Heusler SnTiCo2(110) surface, slab: large / learned potential, on a structure that it relaxed and DFT didn't / hydrogen adsorption energy predicted by a machine-learning interatomic potential on a structure optimised by the potential rather than by DFT -0.90 eV / nitrogen adsorption energy predicted by a machine-learning interatomic potential on a structure optimised by the potential rather than by DFT -1.63 eV / adsorption energy of H relative to that of N from a machine-learned potential, on a structure relaxed with that potential rather than DFT 0.73 eV
AlPt2Sr2(110) surface (space group No. 15) / learned potential, on a structure that it relaxed and DFT didn't / hydrogen adsorption energy predicted by a machine-learning interatomic potential on a structure optimised by the potential rather than by DFT -0.84 eV
Ni5Fe4(301) surface (space group No. 139), slab: large / learned potential, on a structure that it relaxed and DFT didn't / hydrogen adsorption energy predicted by a machine-learning interatomic potential on a structure optimised by the potential rather than by DFT -0.56 eV / sulfur adsorption energy predicted by a machine-learning interatomic potential on a structure optimised by the potential rather than by DFT -2.02 eV / adsorption energy of H relative to that of S from a machine-learned potential, on a structure relaxed with that potential rather than DFT 1.46 eV
Fe4K2O7(10-10) surface (space group No. 162), slab: large / learned potential, on a structure that it relaxed and DFT didn't / hydrogen adsorption energy predicted by a machine-learning interatomic potential on a structure optimised by the potential rather than by DFT -0.67 eV
Ir2Ba3O7(001) surface (space group No. 139), slab: large / learned potential, on a structure that it relaxed and DFT didn't / hydrogen adsorption energy predicted by a machine-learning interatomic potential on a structure optimised by the potential rather than by DFT 0.366 eV / adsorption energy of CO predicted by a machine-learned interatomic potential on its own optimized structure, with no DFT optimization -0.21 eV / MLIP-predicted ΔE_H* − ΔE_CO* on a structure relaxed with the MLIP only 0.57 eV
half-Heusler NiMnSb(110) surface, slab: large / learned potential, on a structure that it relaxed and DFT didn't / hydrogen adsorption energy predicted by a machine-learning interatomic potential on a structure optimised by the potential rather than by DFT -0.49 eV / adsorption energy of CO predicted by a machine-learned interatomic potential on its own optimized structure, with no DFT optimization -1.49 eV / MLIP-predicted ΔE_H* − ΔE_CO* on a structure relaxed with the MLIP only 1.00 eV
PdMnGe(11-21) surface (space group No. 189) / learned potential, on a structure that it relaxed and DFT didn't / hydrogen adsorption energy predicted by a machine-learning interatomic potential on a structure optimised by the potential rather than by DFT -0.16 eV
LaSnO (space group P4/nmm), (001) surface, slab: large / learned potential, on a structure that it relaxed and DFT didn't / hydrogen adsorption energy predicted by a machine-learning interatomic potential on a structure optimised by the potential rather than by DFT -0.85 eV
GaInZn2O5(10-10) surface (space group No. 194) / learned potential, on a structure that it relaxed and DFT didn't / hydrogen adsorption energy predicted by a machine-learning interatomic potential on a structure optimised by the potential rather than by DFT 0.34 eV
TiNb5C4 (space group C2/m), (100) surface / learned potential, on a structure that it relaxed and DFT didn't / hydrogen adsorption energy predicted by a machine-learning interatomic potential on a structure optimised by the potential rather than by DFT -1.03 eV / nitrogen adsorption energy predicted by a machine-learning interatomic potential on a structure optimised by the potential rather than by DFT -4.01 eV / adsorption energy of H relative to that of N from a machine-learned potential, on a structure relaxed with that potential rather than DFT 2.979 eV
Pd3KTe4(001) surface (space group No. 42) / learned potential, on a structure that it relaxed and DFT didn't / hydrogen adsorption energy predicted by a machine-learning interatomic potential on a structure optimised by the potential rather than by DFT 0.32 eV
6H-Ru2CeBa3O9(10-11) surface, slab: large / learned potential, on a structure that it relaxed and DFT didn't / hydrogen adsorption energy predicted by a machine-learning interatomic potential on a structure optimised by the potential rather than by DFT -1.18 eV / adsorption energy of CH3 predicted by a machine-learned interatomic potential on its own optimized structure, with no DFT optimization -0.10 eV / MLIP-predicted ΔE_H* − ΔE_CH3* on a structure relaxed with the MLIP only -1.08 eV